Relaxed structures from a DFT study of a recoiling O atom in InGaZnO4; layered, Ga/Zn-ordered structure, axes b < a < c, bonded to 1 Ga and 3 In, 182-atom cell at 0 K, 51° from pointing at a bonded neighbour, on a line that passes 0.7 Å from the O atom 3.3 Å ahead

They can include metastable forms, forms that only their symmetry keeps from distorting, and reference structures, such as a clean host or a free molecule. Many lattices were held, and may come from another functional. Learned potentials proposed many of the starting structures, and made any amorphous part.

A supercell after a recoil (26 Ga, 26 In, 104 O and 26 Zn atoms), relaxed in r2SCAN:
182
Lattice="-9.5233 -3.3002 -8.601 7.7656 -6.6004 -8.5974 3.7603 -9.9006 8.5998" pbc="T T T"
Zn -0.782 -9.907 -15.954
O -3.767 -8.22 -14.059
O -0.939 -9.875 -13.974
In 0.082 -8.226 -13.056
In -2.815 -9.878 -12.972
In 0 -11.518 -12.884
O 1.071 -9.811 -11.996
O 1.023 -13.164 -11.909
O -1.838 -8.236 -11.867
O -4.67 -6.584 -11.881
O -1.874 -11.506 -11.762
O 3.872 -8.23 -11.759
Zn 1.053 -9.876 -10.087
Zn 1.068 -6.577 -10.066
Ga -1.908 -8.211 -9.969
Zn 0.97 -16.458 -9.932
Zn 0.99 -13.128 -9.949
Ga 3.891 -11.503 -9.912
Zn -4.756 -6.652 -9.853
Ga -1.845 -11.484 -9.801
Ga 3.91 -8.223 -9.843
Ga -7.547 -4.932 -9.791
O -2.746 -6.595 -9.678
O 2.951 -13.11 -9.586
O 2.958 -9.87 -9.595
O -2.765 -9.841 -9.632
O -0.012 -8.225 -9.631
O 5.765 -8.231 -9.556
O 2.974 -6.579 -9.602
O -5.69 -4.937 -9.626
O 0.004 -14.783 -9.526
O 0.022 -11.432 -9.49
O 3.995 -14.793 -7.771
O -4.937 -6.789 -7.753
O -1.653 -4.961 -7.791
Ga -0.025 -8.2 -7.729
O 3.937 -8.223 -7.674
O -7.487 -4.936 -7.731
O 0.894 -16.446 -7.57
O 0.909 -13.133 -7.559
O -1.843 -11.473 -7.644
O 3.917 -11.491 -7.637
O -4.825 -9.953 -7.58
O 6.717 -9.882 -7.608
O -1.838 -8.183 -7.594
O 6.709 -6.579 -7.594
Zn 2.878 -16.434 -7.365
Ga 0.001 -14.789 -7.358
Ga 5.766 -11.505 -7.399
O 0.869 -9.768 -7.353
Ga -5.815 -8.343 -7.422
Ga 5.803 -8.235 -7.403
O 0.934 -6.667 -7.397
Ga 0.107 -4.948 -7.355
Zn -2.859 -13.14 -7.283
Zn 2.896 -13.141 -7.332
Ga 0.01 -11.479 -7.326
Zn 2.886 -9.854 -7.313
Zn 2.929 -6.58 -7.281
Ga -5.547 -4.938 -7.337
Zn -2.862 -9.811 -7.197
Zn -2.921 -6.523 -7.204
O -3.859 -4.959 -6.48
O 5.795 -11.555 -5.456
O -5.828 -8.247 -5.484
O 5.764 -8.245 -5.458
O 2.857 -16.438 -5.375
O -0.006 -14.811 -5.414
O 5.777 -14.816 -5.379
O 0.038 -11.529 -5.389
O -6.018 -4.911 -5.403
O 0.039 -4.917 -5.423
O -2.89 -13.165 -5.297
O 2.866 -13.196 -5.34
O 2.855 -9.883 -5.308
O 8.577 -9.887 -5.339
O 2.845 -6.561 -5.283
O -2.804 -3.086 -5.257
O -2.913 -9.842 -5.209
O -2.809 -6.807 -5.159
In -4.852 -6.514 -4.494
In -1.971 -4.926 -4.454
In -4.79 -3.315 -4.503
In 3.88 -11.559 -4.355
In 0.961 -16.469 -4.336
In 6.739 -16.508 -4.296
In 3.826 -14.826 -4.286
In 0.971 -13.216 -4.27
In -1.931 -11.511 -4.295
In 9.581 -11.506 -4.315
In -4.881 -9.873 -4.345
In 6.713 -9.879 -4.317
In 3.851 -8.231 -4.326
In 3.869 -4.899 -4.275
In 0.956 -3.23 -4.294
In -1.921 -14.812 -4.221
In 6.734 -13.169 -4.24
In 1.066 -10.016 -4.181
In 1.031 -6.444 -4.178
In -2.135 -8.235 -3.828
O 4.81 -16.514 -3.39
O -0.839 -9.825 -3.383
O -0.858 -6.552 -3.354
O 4.824 -13.178 -3.299
O -0.935 -13.129 -3.285
O -6.776 -9.88 -3.311
O 4.816 -9.896 -3.318
O 1.869 -8.234 -3.25
O 4.835 -6.599 -3.331
O -0.928 -3.323 -3.293
O 1.941 -14.856 -3.177
O 7.654 -14.846 -3.156
O 1.996 -11.605 -3.151
O -3.913 -11.498 -3.201
O 7.662 -11.504 -3.164
O -4.176 -8.198 -3.163
O -3.875 -4.915 -3.248
O 1.941 -4.849 -3.162
O -2.087 -8.198 -1.443
Zn 4.807 -13.187 -1.3
Zn -0.998 -13.122 -1.278
Ga -3.896 -11.495 -1.269
Zn 4.789 -9.921 -1.319
Zn -0.966 -9.829 -1.312
Zn 4.789 -6.649 -1.335
Zn -1.004 -6.549 -1.325
Zn -0.963 -3.292 -1.328
Ga 1.975 -14.856 -1.189
Ga 7.661 -14.822 -1.219
Ga 1.927 -11.592 -1.178
Ga 7.677 -11.498 -1.217
Ga 1.895 -8.256 -1.236
Ga -3.956 -8.19 -1.24
Ga 1.891 -4.943 -1.217
O 1.014 -13.225 -1.073
O -2.054 -11.406 -1.088
O 1.004 -9.918 -1.116
O 0.969 -6.614 -1.118
O 3.882 -14.879 -1.005
O -4.75 -13.172 -1.02
O 6.778 -13.157 -1.044
O -4.841 -9.857 -1.001
O 6.764 -9.838 -1.016
O 3.744 -8.281 -0.985
O 3.725 -5.062 -1.034
O -2.039 -4.918 -0.951
O 1.005 -3.277 -1.021
O 9.517 -14.825 -0.922
O 3.787 -11.556 -0.903
O -1.158 -12.988 0.819
O 7.671 -14.824 0.923
O 1.9 -11.575 0.902
O -3.865 -11.479 0.9
O 7.675 -11.498 0.922
O -1.086 -9.756 0.902
O 1.899 -8.265 0.88
O -1.112 -6.605 0.917
O 1.853 -5.002 0.875
O 4.736 -13.185 1.038
O 4.687 -9.896 1.028
Ga -2.02 -11.424 1.141
Ga 9.542 -14.824 1.201
Ga 3.761 -11.553 1.243
Ga 3.76 -8.27 1.226
Zn 0.842 -13.308 1.331
Zn 6.699 -13.155 1.346
Zn 0.904 -9.936 1.322
Zn 0.861 -6.637 1.303
Zn 0.969 -3.252 1.271
Ga -1.995 -8.188 1.362
O -1.968 -11.479 3.081
O 3.777 -11.502 3.179
O 3.721 -8.241 3.158
O 6.638 -13.152 3.321
O 0.852 -9.855 3.288
O 0.817 -6.58 3.278
In 4.723 -9.863 4.293
In 1.81 -8.223 4.296
In 1.861 -11.49 4.406
O 2.821 -9.843 5.328
O 5.661 -11.499 5.442
Zn 2.805 -9.874 7.315
